Calculated properties

Formula	Symmetry	Theory	Formation energy [eV per atom]	experiment
orthorhombic Ba2YGaTe5	Cmc21	LAK	-1.4	-
orthorhombic MnNb2O6	Pbcn	GGA-PBEsol	-2.5	-
L21 Ni2HfGa	-	HSEsol	-0.6	-
Sr(N3)2	Fddd	HSEsol	-0.2	formation enthalpy 8.8 kJ/mol (298 K)